Compound, Space group, Case, Theory, Remark, Result, measured
2×1-reconstructed Si(100) with each dimer atom terminated by one H, -, "reaction Si-H* + Cu(acac)2 → Si-Cu(acac)* + Hacac (ligand exchange on a hydrogen-ended surface), A = 1.18 nm² per surface cell", HSE06-D3(BJ)//r2SCAN+rVV10 with a ωB97M-V cluster correction, not checked against measurements; crowded by its periodic images, "activation energy from the adsorbed state 1.61 eV; TS energy vs. separated reactants 0.80 eV; Eb,rev referenced to the adsorbed products 1.10 eV; overall activation energy, largest rise from any state to a later one, with desorption included 1.61 eV", -
(0001) face of ruthenium with 25% of its hcp hollows filled by oxygen in a 2×2 superstructure, -, "C atom (bonded to H, 2 C and Ru; one of 7 alike) of intact adsorbed Ru(EtCp)2, adsorbate coverage of 0.99 per nm²", RPBE ΔSCF on r2SCAN+rVV10 geometries, not checked against measurements; the hole is probably overscreened in this small cell, "core-level C 1s binding-energy shift (relative to C bonded to H, 2 C and Ru in gaseous Ru(EtCp)2, a mean over 7 such atoms, after adding the adsorbate-free surface's work function) 0.01 eV", -
the reaction CH3NCH2* → CH3NCH* + H* on Al/Cu-terminated θ-CuAl2(101), -, -, harmonic transition-state theory on RPBE//rev-vdW-DF2, -, log10 of the forward rate coefficient in s⁻¹ at 200 °C 5.1; log10 of the forward rate coefficient in s⁻¹ at 300 °C 6.7; log10 of the forward rate coefficient in s⁻¹ at 400 °C 7.8; log10 of the reverse reaction rate per site in s⁻¹ at unit coverages and 300 °C 6.9; log₁₀ of the surface reaction probability per collision from the gas phase at 300 °C -5.9, -
SnS-type SnSiSSe monolayer with Si and S on top and Sn and Se on the bottom, -, "high-symmetry nonpolar form, at the FE lattice parameters", r²SCAN, "not checked against measurements; the gap closes away from the polar form, so it's sensitive to the k-mesh", total energy with respect to the polar structure 1250.43 meV per 4-atom cell, -
Si–O bond cleavage in Si(OSiH3)(OH)2-OH (a cluster model of SiO2) by aqueous F⁻ in the presence of NH4⁺, -, "1 M pre-complexed etchant, +3 explicit H2O, associative route", PBE0-D3(BJ)/SMD//B3LYP-D4, this method missed its lab check, "Gibbs free energy barrier at 25 °C (largest rise from the reactants or any preceding minimum) 56.8 kJ/mol; log₁₀(k_TST/s⁻¹) per bond (25 °C, [preassociated etchant] = 1 M) 2.9", -
PdSi, Pnma, "free-standing 0.57 nm diameter [010] nanowire, 6 atoms per repeat, as Pd3Si3", r²SCAN, -, computed band gap 0.07 eV, "undoped PdSi (B31, Pnma): band gap = 0 eV (a metal, no gap)"
NbN, P-6m2, "O trapped at a vacancy of N, O next to 6 Nb and 2 N", r²SCAN, -, d_min(O-Nb) 2.27 Å; d_min(O-N) 2.90 Å; d(O–V_N) with the vacancy at the nearest ideal N site 0.00 Å, -
reaction Al(N(CH3)2)2(EtCp)* → Al(N(CH3)2)(EtCp)* + N(CH3)2* on Al/Ru-terminated RuAl(110), -, -, rev-vdW-DF2, "this method puts whole depositions too far uphill; an adsorbate's ring lies on the surface, and has nearly left its metal", ΔE_rxn (species adsorbed separately) 0.54 eV, -
COOH adsorbate on Ir(111) with a preadsorbed Me-amd density of 2.5 nm⁻², -, "1.61 nm² cell, Me-amd: N,N'-dimethylacetamidinate", r2SCAN+rVV10//rev-vdW-DF2, the same calculation in rev-vdW-DF2 missed its lab check on clean surfaces; the clean surface's cell may differ in width, change in adsorption energy relative to the clean surface (positive = weaker binding) 0.14 eV, -
amorphous ternary oxide containing gallium and zinc in a mole ratio of 1 to 5, -, "Ga atom (with a share of the trapped electrons; neighbours O at 1.87, 1.88 and 1.94 Å; nearest metal Zn at 2.44 Å; 1.55 Å from the defect) at an O vacancy (charge 0; the missing O was bonded to 1 Ga and 3 Zn; nearest metals Ga at 1.5 Å, Zn at 1.6 Å, Zn at 2.7 Å, Zn at 2.8 Å and Zn at 3.1 Å)", LAK on r2SCAN geometries, such values missed their lab check; a learned potential made the glass, gallium-71 quadrupolar coupling C_Q -18.4 MHz; asymmetry ηQ of the quadrupole coupling tensor 0.75, -
amorphous ternary oxide containing indium and zinc in a mole ratio of 5 to 1, -, "O atom (bonded to 2 In and 2 Zn; 3.02 Å from the defect) at interstitial H (charge -1; as H on metal; nearest metals In at 1.8 Å, In at 1.9 Å, In at 2.1 Å, Zn at 3.1 Å and In at 3.4 Å)", r²SCAN, "not checked against measurements; a learned potential made the glass; the structure isn't a minimum in HSE06; usually not the lowest form at this charge; without the cell's charged background, about 0.2 eV higher per unit of positive charge; with the core hole its sign may differ", "initial-state oxygen 1s core-electron binding energy minus its mean value in the film without defects 0.11 eV; ΔEB(O 1s, initial state) with respect to the same site in the defect-free cell 0.18 eV", -
zinc-blende gallium arsenide, F-43m, "defect pair of tin at the gallium position and oxygen at the arsenic position, charge +1, spin 1/2, about C3v symmetry, nucleus: O with 3 Ga at 2.02 to 2.03 Å, part of the defect, 2.97 Å from the atom with the most spin", DD-PBE0 on HSE06 geometries, this charge is never the stable one, "isotropic ¹⁷O hyperfine constant A_iso -79.3 MHz; axial component of the ¹⁷O hyperfine tensor, (A∥ − A_iso)/2 -10.2 MHz; ¹⁷O quadrupole coupling constant 6.18 MHz; integrated spin magnetization in the atom's Voronoi volume 0.097 electrons", -
gas-phase protolysis Pt(MeCp)(CH3)Cl2 + HCl → Pt(MeCp)Cl3 + CH4, -, -, transition-state theory with Eckart tunneling on PBE0-D3(BJ)//ωB97X-D3(BJ), the same calculation in ωB97M-V missed its lab check on rates, log10 of the high-pressure-limit rate constant (cm³ molecule⁻¹ s⁻¹) at 100 °C -35.1; log10 of the high-pressure-limit rate constant (cm³ molecule⁻¹ s⁻¹) at 200 °C -30.6; log10 of the high-pressure-limit rate constant (cm³ molecule⁻¹ s⁻¹) at 300 °C -27.6; log10 of the high-pressure-limit rate constant (cm³ molecule⁻¹ s⁻¹) at 400 °C -25.5, -
tetragonal strontium titanate, I4/mcm, "cadmium at the titanium position, net magnetization 1 μB (q = +1), 0 μB (q = 0), metastable geometry for q = 0", DD-r2SCAN + one-dimensional multiphonon theory with HSE06 coupling, "depends on the cell's size; may include a distortion of the host itself; from an extrapolated curve; such values missed their lab check badly, and real capture can be far faster", "direct multiphonon hole capture cross-section at 300 K, charge state 0 2.7e-16 cm²", -
wurtzite GaN, P63mc, "interstitial Ru, charge +1, spin 1/2, about Cs symmetry, nucleus: Ru with 6 N at 2.21 to 2.50 Å and 6 Ga at 2.28 to 2.69 Å, part of the defect and with the most spin", PBEsol on HSE06 geometries, "transition-metal guests' couplings missed their lab check; this charge is never the stable one; the orbital term is left out, and may be large", one third of the trace of the ¹⁰¹Ru hyperfine tensor 6.75 MHz; ¹⁰¹Ru uniaxial hyperfine parameter (A∥ − A_iso)/2 -27.8 MHz, -
individual Pb atom on a free-standing 1H-MoS2 monolayer in which O occupies one S site of the upper S plane, -, "relaxed adsorption geometry, approach from above", r2SCAN+rVV10, this method missed its lab check, atom height above the monolayer mid-plane 3.44 Å, -